First-principles data

α-alumina, C substituting for O neighboring C substituting for O, charge -1, C1 symmetry, local vibrational mode: the highest of 2 by DFT (r2SCAN) (remark: its lab check passed, but had no case like this) → harmonic wavenumber ν̃ 987 cm-1, harmonic wavenumber for ¹²C → ¹³C isotopic substitution at both C sites of the defect 958 cm-1
electron-impact ion-pair formation from gas-phase SiFBr2 giving SiBr2⁺ and F⁻ by B2GP-PLYP-D3(BJ)//ωB97X-D3(BJ) (remark: not checked against measurements) → thermodynamic energy threshold E_thr at 0 K 10.43 eV
amorphous HfO2 with 6.7×10¹⁴ OH/cm², WF6 adsorbed, 1.19 nm² cell, gas at 10 Pa by transition-state theory on rev-vdW-DF2//r²SCAN+rVV10 (remark: not checked against measurements; includes a rearrangement of the surface; one patch of a glass that a learned potential made) → base-10 logarithm of the equilibrium fractional coverage of the intact adsorbate at 250 °C, without reactions 0.0
Cu (111), bare, reaction HfCpCl3 → Hf(C5H5)Cl2* + Cl* (HfCpCl3 = trichloro(cyclopentadienyl)hafnium), 0.88 nm² cell by rev-vdW-DF2//r²SCAN+rVV10 (remark: r2SCAN+rVV10 missed its lab check on barriers) → ΔE‡ (from the adsorbed state) 0.09 eV, transition-state energy referenced to the reactants at infinite separation -0.57 eV
Mg-doped, O-deficient anatase TiO2 (1 Mg_Ti + 1 V_O in 8 f.u.), lowest arrangement found, stress-free, space group Cm, the ideal anatase cell's axes a ≤ b, single domain at 0 K and fixed strain by r²SCAN+rVV10 with PBEsol's Born charges and ε∞ (remark: this method missed its lab check; the anatase cell is probably only metastable; the cell is polar, so this may be a frozen ferroelectric's response) → average static permittivity ⟨εs⟩ 41.0, zero-frequency relative permittivity along a 38.5, b-axis static dielectric constant 64.4, c-axis static dielectric constant 20.3
gas-phase dissociative ionization e⁻ + NiH(acac) → Ni(acac)⁺ + H + 2 e⁻, acac: acetylacetonato by B2GP-PLYP-D3(BJ)//ωB97X-D3(BJ) (remark: not checked against measurements) → thermodynamic energy threshold E_thr at 0 K 9.50 eV
amorphous SiO2 of ordinary density, built by bond switching, reaction Si-O + HF → Si-F + H-O of one molecule with one Si-O bond, at one 1.64 Å bond picked for a low transition state, with the attacked Si bonded to 4 O, and the leaving O to 2 Si at an angle of 129° to the bond by PBE0-D3(BJ) on r²SCAN+rVV10 geometries (remark: not checked against measurements; the glass is a bond-switching model) → pre-reactive complex energy relative to the separated reactants (free molecule and empty glass) -0.49 eV
a parallel bilayer of SnSe2 on HfSe2 in AbC CaB stacking, sites lettered from the bottom, anions in capitals, strained to a common lattice by HSE06-D3(BJ) on r²SCAN+rVV10 geometries (remark: not checked against measurements; sensitive to the layer spacing, which this method didn't relax) → total energy relative to the AbC AbC-stacked bilayer 132.96 meV per unit cell
NH3 adsorbed on 4H-SiC(000-1), with one H on each top C atom, coverage 1.02 per nm², intact by CCSD(T)-corrected RPA+rSE//r²SCAN+rVV10 (remark: not checked against measurements) → adsorbate binding energy Eb (more negative = stronger binding) -0.11 eV
polar orthorhombic (Pca21) HfO2 with Sn on 3.12% of the cation sites, stress-free, one quasi-random Hf31SnO64 cell, uniform polarization reversal with the polar and spacer layers swapping roles by DFT (r2SCAN) (remark: not checked against measurements) → activation barrier for ferroelectric switching 54.7 meV per formula unit, relative energy of the reversed state (initial state = 0, dopants not redistributed) -0.1 meV per formula unit, spontaneous polarization Ps (half the switched charge along c) 51.2 μC/cm2
bare Ru(0001), surface Ru atom (bonded to 9 Ru, and to N of the adsorbate; 0.1 Å above the adsorbate-free surface's top heavy atom) beside intact adsorbed N2, coverage 0.99 per nm² by RPBE ΔSCF on r²SCAN+rVV10 geometries → Ru 3d5/2 core-level binding energy relative to EF (calibrated against one experimental peak) 279.89 eV, Ru 3d5/2 relative binding energy (substrate line set to zero) -0.10 eV
CH3NCH2 adsorbed on the Mo/N-terminated (001) surface of β-Mo2N by detailed balance with unit sticking on rev-vdW-DF2 (remark: this method missed its lab check on binding energies) → log10 of the desorption rate constant in s⁻¹ at 200 °C -8.4, log10 of the desorption rate constant in s⁻¹ at 300 °C -3.8, log10 of the desorption rate constant in s⁻¹ at 400 °C -0.6
missing O atom near the interface of amorphous Al2O3 with amorphous InGaZn4O7, 2.6 Å into the amorphous InGaZn4O7 from interface 2, at a site bonded to 3 In by hybrid DFT (HSE06) (remark: one site in one model; a metastable level; the glass itself may hold the carrier; not converged with the cell's size; a lower structure may be missing; this method missed its lab check; includes rebonding) → vertical CTL (+1 → +2) referenced to the VBM of a-InGaZn4O7 1.57 eV, ionic relaxation energy in charge state +2 after a vertical transition from charge state +1 0.83 eV, 1D configuration coordinate offset ΔQ, charge states +2/+1 4.8 amu^½ Å
zinc-blende gallium arsenide (F-43m), N interstitial defect, charge 0, spin 1/2, about C2v symmetry, nucleus: As with 1 N at 1.78 Å and 2 Ga at 2.41 Å, with the most spin by PBEsol on HSE06 geometries → eQV_zz/h at the ⁷⁵As nucleus -82.2 MHz, Voronoi atomic spin population ρ 0.566 electrons
near-interface Ge dangling bond with two Si and one Ge back-bonds at SiO2 on strain-relaxed Si0.75Ge0.25(001), 0.9 Å into the Si0.75Ge0.25 from interface 1, total charge +1, reaction: Ge-H + H on an anion → bare Ge + H2 by HISS + transition-state theory with a kT/h prefactor (remark: one path at one site in one model; the reactants have a lower arrangement; the same calculation in HSE06 missed its lab check) → order of magnitude, log10(k/s⁻¹), of the forward rate with zero-point vibrational energy correction at 125 °C 9.4, order of magnitude, log10(k/s⁻¹), of the forward rate with zero-point vibrational energy correction at 400 °C 11.1
gas-phase electron-impact dissociative ionization e + TeO(OH)2 → Te(OH)2⁺ + O + 2e by CCSD(T)//ωB97X-D3(BJ) (remark: not checked against measurements) → thermodynamic energy threshold E_thr at 0 K 12.60 eV
gas-phase electron-impact dissociative ionization e + PHCl2 → PHCl⁺ + Cl + 2e by r²SCAN-D4//ωB97X-D3(BJ) (remark: not checked against measurements) → thermodynamic energy threshold E_thr at 0 K 12.55 eV
otherwise H-terminated Si(001)-(2×1), reaction PH2* + H* → PH* + H2(g) (elimination from an adsorbed fragment; the group's H leaves with the other site's H, and its P atom bonds to that site) at neighbouring atoms of two dimers in one row (Si-PH2 and Si-H), 2.36 nm² cell by rev-vdW-DF2//r²SCAN+rVV10 (remark: not checked against measurements) → forward reaction barrier, Ea,fwd 2.30 eV, reverse reaction barrier relative to the adsorbed product state 0.94 eV
0.5 ML O(3-fold hollow)/Mo(110)-(2×1), Ge atom (in GeH3; bonded to 3 H, and to 3 Mo of the surface) of reacted GeH4 (split into GeH3 (on Mo) and H (on Mo)), coverage 0.89 per nm² by r²SCAN on r²SCAN+rVV10 geometries (remark: other products may be lower) → atoms-in-molecules (AIM) charge on Ge in the ground state 0.71 e, atoms-in-molecules (AIM) charge on Ge with the core vacancy present and its charge counted 0.56 e, Bader electrons gained by the adsorbate upon core-hole creation (overestimates the charge transfer) 0.85
the reaction Ti(CH3)2Cp2* → Ti(cyclo[CCHCHCHCH])(CH3)2(Cp)* + H* on Si-terminated C54-TiSi2(111) precovered with 17.6 Ti per nm², 1.82 nm² cell by harmonic transition-state theory on optB88-vdW//rev-vdW-DF2 (remark: the same calculation in rev-vdW-DF2 missed its lab check on clean surfaces' barriers; the program warned about an electronic state; it may split as it lands; the barrier may be too low, as DFT didn't follow the whole path; may be too fast, as any rise to the separated fragments isn't counted) → log10 of the forward rate constant in s⁻¹ at 200 °C 13.0, log10 of the forward rate constant in s⁻¹ at 300 °C 13.1, log10 of the forward rate constant in s⁻¹ at 400 °C 13.1
amorphous mixed oxide of indium, gallium and zinc in the atomic proportions 5:1:3, In atom (bonded to 5 O; 3.97 Å from the defect) at an O vacancy (charge +2; the missing O was bonded to 1 Ga and 2 Zn; nearest metals Zn at 2.4 Å, Ga at 2.5 Å, Zn at 2.7 Å, Zn at 3.0 Å and Zn at 3.4 Å) by DFT (r2SCAN) (remark: such values missed their lab check, which had only other elements; a learned potential made the glass; includes a lasting rearrangement of the glass) → ¹¹⁵In NQCC (C_Q) 162 MHz, EFG tensor asymmetry 0.31
amorphous mixed oxide of indium, gallium and zinc in the atomic proportions 4:1:1, O atom (bonded to 1 In, 2 Ga and 1 Zn; 2.68 Å from the defect) at interstitial H (charge +1; as a hydroxyl; nearest metals Ga at 2.4 Å, In at 2.7 Å, In at 2.7 Å, Ga at 2.9 Å and Ga at 3.1 Å) by DFT (r2SCAN) (remark: not checked against measurements; a learned potential made the glass; without the cell's charged background, about 0.2 eV higher per unit of positive charge; with the core hole its sign may differ) → O 1s binding energy shift in the initial-state approximation, relative to the O mean in the pristine film 0.06 eV, O 1s binding energy shift in the initial-state approximation, relative to the same atom without the defect 0.18 eV
Si + Os system (two neutral atoms in free space), lowest electronic state found, spin-unrestricted by scalar-relativistic r²SCAN → S² expectation value at an internuclear distance of 1.2 Å 0.00, S² expectation value at an internuclear distance of 1.3 Å 0.35, S² expectation value at an internuclear distance of 1.4 Å 2.02, S² expectation value at an internuclear distance of 1.5 Å 2.02, S² expectation value at an internuclear distance of 1.6 Å 2.02, S² expectation value at an internuclear distance of 1.8 Å 2.03
amorphous InGaZnO4, H atom (of a hydroxyl; nearest O at 1.002 and 1.62 Å; its O has Zn at 2.01 Å (which has 4 O), Zn at 2.02 Å (5 O), In at 2.17 Å (6 O)) at an O vacancy holding two H (charge +2; as one H on metal and a hydroxyl; the missing O was bonded to 1 In, 1 Ga and 1 Zn; nearest metals Ga at 1.8 Å, In at 2.4 Å, Zn at 2.5 Å, Zn at 3.0 Å and Ga at 3.6 Å) by DFT (r2SCAN) (remark: such values missed their lab check, which had only other elements; a learned potential made the glass) → ²H quadrupolar coupling constant (C_Q) 0.186 MHz, EFG tensor asymmetry 0.02
(0001) surface of β-Si3N4 with NH2 and NH coverages of 6.0 and 6.0 nm⁻², Cl atom (in Cl3Zr; bonded to Zr; accepting an H bond from N; one of 2 alike) of the adsorbed product of the step N-H* + ZrCl4 → N-ZrCl3* + HCl, coverage 0.67 per nm² by PBEsol ΔSCF on r²SCAN+rVV10 geometries (remark: not checked against measurements; the product may have lower forms) → Cl 2p3/2 binding energy shift relative to Cl bonded to Zr in gas-phase ZrCl4 -4.40 eV
gas-phase ion-pair formation e⁻ + HfEtCl2 → HfEtCl⁺ (rearranged) + Cl⁻ + e⁻ by PBE0-D3(BJ)//ωB97X-D3(BJ) (remark: not checked against measurements) → thermodynamic energy threshold E_thr at 0 K 8.21 eV
one Zn-for-Si substitution 1.4 Å deep in NiSi2(111) with Si termination by rev-vdW-DF2 (remark: this method missed its lab check on pure metals) → substitution energy of Zn for Si relative to bulk Zn and bulk Si 0.13 eV, segregation energy relative to the equivalent site 4.6 Å below the surface (negative if this site is favored) 0.43 eV
Te + Ta system (two neutral atoms in free space), lowest electronic state found, classical scattering by the repulsive part of the potential, Te striking Ta at rest, by laboratory energy by scalar-relativistic r²SCAN (remark: not checked against measurements) → stopping cross section due to elastic nuclear collisions at 171 eV 474 eV Å², stopping cross section due to elastic nuclear collisions at 512 eV 913 eV Å², stopping cross section due to elastic nuclear collisions at 1705 eV 1730 eV Å², stopping cross section due to elastic nuclear collisions at 5116 eV 2920 eV Å²
reaction Rh(acac)3* → Rh(CH3C(O)CHC(CH2)O)(acac)2* + H* on Rh(111) precovered with 5.1 H per nm², 1.57 nm² cell, acac: acetylacetonate by r²SCAN+rVV10//rev-vdW-DF2 (remark: the same calculation in rev-vdW-DF2 missed its lab check on clean surfaces' barriers; any barrier to entering the layer is left out; the slab's lower magnetic state isn't used) → apparent activation energy relative to the gas-phase reactant -2.82 eV
V_O + F near the interface of a-SiO2 on a-InGaZnO4 (model 2), 3.2 Å into the amorphous InGaZnO4 from interface 1 by DFT (r2SCAN) (remark: one site in one model; a nearby site is lower; a lower state of another sort isn't counted; a lower structure may be missing; includes a wider rearrangement of the stack; not checked against measurements) → E_bind of F (isolated-atom reference, positive = stable against loss of the atom), EF at the amorphous InGaZnO4 VBM 5.40 eV, Eb(F) at EF = midgap of a-InGaZnO4 (vs. free F atom, Eb > 0 means bound) 6.15 eV
elementary step CHC* + * → C2* + H* on Ir(211) by harmonic transition-state theory on optB88-vdW//rev-vdW-DF2 (remark: the same calculation in rev-vdW-DF2 missed its lab check on barriers) → log10 of the forward rate constant in s⁻¹ at 200 °C 2.4, log10 of the forward rate constant in s⁻¹ at 300 °C 4.3, log10 of the forward rate constant in s⁻¹ at 400 °C 5.7, base-10 logarithm of the per-site reverse rate constant in s⁻¹ at 300 °C and unit coverages 5.4
W (110), bare, AlCl3 adsorbed on a full inhibitor layer of (dimethylamino)trimethylsilane (bound by SiMe3(NMe2) → SiC5H14N* + ½ H2; 2.0 per nm²), 1.48 nm² cell, gas at 10 Pa by transition-state theory on rev-vdW-DF2//r²SCAN+rVV10 (remark: not checked against measurements; with estimated vibrations) → base-10 logarithm of the equilibrium fractional coverage of the intact adsorbate at 250 °C, without reactions -1.2